Compound, Case, Theory, Remark, Result
"Si(100)-(2×1), with one I on each dimer atom", "etch step (*Si)2(*SiI)SiI + NH3(g) → (*Si)2(*SiI)Si(NH2) + HI(g) (NH3 replacing I), 1.18 nm² cell", transition-state theory on HSE06-D3(BJ)//r²SCAN+rVV10 with a CCSD(T) cluster correction, r2SCAN+rVV10 missed its lab check on barriers; a higher saddle may lie on the way; includes the strain of a crowded layer, "log10 of the rate of crossing the barrier in s⁻¹ (from the gas at 1 Torr, per free site, 25 °C) -11.3; log10 of the rate of crossing the barrier in s⁻¹ (from the gas at 1 Torr, per free site, 250 °C) -5.7; log10 of the rate of crossing the barrier in s⁻¹ (from the gas at 1 Torr, per free site, 600 °C) -2.7; log10 of the rate constant of crossing the barrier in s⁻¹ (from the adsorbed state, 25 °C) -5.0"
α-Al2O3(0001) bearing 5.1 terminal OH and 5.1 bridging OH per nm² (hydroxylated), "reaction O-H* + InMe3 → O-InMe2* + CH4 (first ligand exchange), lateral cell size 1.37 nm²", transition-state theory on HSE06-D3(BJ)//r²SCAN+rVV10, r2SCAN+rVV10 missed its lab check on barriers, "log10 of the rate of crossing the barrier in s⁻¹ (from the gas at 1 Torr, per free site, 100 °C) 4.2; log10 of the rate of crossing the barrier in s⁻¹ (from the gas at 1 Torr, per free site, 200 °C) 3.2; log10 of the rate of crossing the barrier in s⁻¹ (from the gas at 1 Torr, per free site, 300 °C) 2.6; log10 of the rate of crossing the barrier in s⁻¹ (from the gas at 1 Torr, per free site, 400 °C) 2.2; log10 of the rate constant of crossing the barrier in s⁻¹ (from the adsorbed state, 100 °C) 5.7; log10 of the rate constant of crossing the barrier in s⁻¹ (from the adsorbed state, 200 °C) 7.2"
3C-SiC(001)-2×1 with the rest of the surface covered by H, "reaction H2(g) + Cl* → H* + HCl(g) (exchange with a surface group; the two bonds swap partners) at a surface Si atom, H adsorbed on a neighbouring Si atom, 1.52 nm² slab cell", transition-state theory on rev-vdW-DF2//r²SCAN+rVV10, not checked against measurements, "log10 of the rate of crossing the barrier in s⁻¹ (from the gas at 1 Torr, per free site, 1100 °C) -3.4; log10 of the rate of crossing the barrier in s⁻¹ (from the gas at 1 Torr, per free site, 1350 °C) -2.1; log10 of the rate of crossing the barrier in s⁻¹ (from the gas at 1 Torr, per free site, 1600 °C) -1.2"
clean Ge(111) 2×2 surface with Ge adatoms, "reaction SiH3Cl(g) → SiH3* + Cl* (dissociative adsorption; SiH3 goes to the Ge rest atom and Cl to the Ge adatom) at an adatom and the nearest rest atom (bare Ge and bare Ge), lateral cell area of 1.66 nm²", transition-state theory on rev-vdW-DF2//r²SCAN+rVV10, r2SCAN+rVV10 missed its lab check on barriers, "log10 of the rate of crossing the barrier in s⁻¹ (from the gas at 1 Torr, per free site, 300 °C) 0.1; log10 of the rate of crossing the barrier in s⁻¹ (from the gas at 1 Torr, per free site, 400 °C) 0.3; log10 of the rate of crossing the barrier in s⁻¹ (from the gas at 1 Torr, per free site, 500 °C) 0.5; log10 of the rate constant of crossing the barrier in s⁻¹ (from the adsorbed state, 300 °C) 7.4; log10 of the rate constant of crossing the barrier in s⁻¹ (from the adsorbed state, 400 °C) 7.9; log10 of the rate constant of crossing the barrier in s⁻¹ (from the adsorbed state, 500 °C) 8.3"
pristine bixbyite In2O3(111), "etch step CCl4(g) → CCl3 (near the surface, with no covalent bond to it) + Cl (on 2 In), where the CCl3 is held as a cation (CCl4 breaking its C-Cl bond), 1.78 nm² slab model", transition-state theory on HSE06-D3(BJ)//r²SCAN+rVV10, not checked against measurements, "log10 of the rate of crossing the barrier in s⁻¹ (from the gas at 1 Torr, per free site, 250 °C) 1.3; log10 of the rate of crossing the barrier in s⁻¹ (from the gas at 1 Torr, per free site, 600 °C) 1.8; log10 of the rate constant of crossing the barrier in s⁻¹ (from the adsorbed state, 25 °C) -2.0; log10 of the rate constant of crossing the barrier in s⁻¹ (from the adsorbed state, 250 °C) 4.5; log10 of the rate constant of crossing the barrier in s⁻¹ (from the adsorbed state, 600 °C) 7.9"
α-cristobalite SiO2(101) with 4.9 single silanols per nm², "reaction O-Ru(C5H5)* + O3 → O-Ru(C5H5O3)* (oxidant's insertion; following O-H* + RuCp2 → O-Ru(C5H5)* + CpH; the grafted Ru is bonded to one O and one OH of the surface), 1.63 nm² cell", transition-state theory on r²SCAN+rVV10, not checked against measurements; a barrierless path may exist; a spin crossing wasn't calculated; its electronic state is in doubt; one determinant describes ozone poorly, "log10 of the rate of crossing the barrier in s⁻¹ (from the gas at 1 Torr, per free site, 400 °C) 4.5"
β-Si3N4(0001) with respective NH2 and NH surface densities of 6.0 and 6.0 nm⁻², "reaction N-SiH2(NH2)* + NH3 → N-SiH(NH2)2* + H2 (co-reactant's ligand exchange; following N-H* + SiH2(NEt2)2 → N-SiH2(NEt2)* + HNEt2 and then N-SiH2(NEt2)* + NH3 → N-SiH2(NH2)* + HNEt2; the grafted Si is bonded to one NH of the surface), lateral cell size 1.50 nm²", transition-state theory on rev-vdW-DF2//r²SCAN+rVV10, r2SCAN+rVV10 missed its lab check on barriers, "log10 of the rate of crossing the barrier in s⁻¹ (from the gas at 1 Torr, per free site, 100 °C) -13.4; log10 of the rate of crossing the barrier in s⁻¹ (from the gas at 1 Torr, per free site, 200 °C) -10.3; log10 of the rate of crossing the barrier in s⁻¹ (from the gas at 1 Torr, per free site, 300 °C) -8.3; log10 of the rate of crossing the barrier in s⁻¹ (from the gas at 1 Torr, per free site, 400 °C) -6.8; log10 of the rate constant of crossing the barrier in s⁻¹ (from the adsorbed state, 100 °C) -7.9; log10 of the rate constant of crossing the barrier in s⁻¹ (from the adsorbed state, 200 °C) -3.9"
HfF4 (-111) surface, "ligand transfer F* + HCl → Cl* + HF, which hands Cl to a top Hf atom (originally bonded to 6 F), A = 1.78 nm² per surface cell", transition-state theory on HSE06-D3(BJ)//r²SCAN+rVV10, r2SCAN+rVV10 missed its lab check on barriers; the barrier may be largely the molecule's release from another site; the products lie above the transition state, "log10 of the rate of crossing the barrier in s⁻¹ (from the gas at 1 Torr, per free site, 150 °C) 2.1; log10 of the rate of crossing the barrier in s⁻¹ (from the gas at 1 Torr, per free site, 250 °C) 2.1; log10 of the rate of crossing the barrier in s⁻¹ (from the gas at 1 Torr, per free site, 350 °C) 2.1; log10 of the rate constant of crossing the barrier in s⁻¹ (from the adsorbed state, 150 °C) 8.3; log10 of the rate constant of crossing the barrier in s⁻¹ (from the adsorbed state, 250 °C) 9.1; log10 of the rate constant of crossing the barrier in s⁻¹ (from the adsorbed state, 350 °C) 9.7"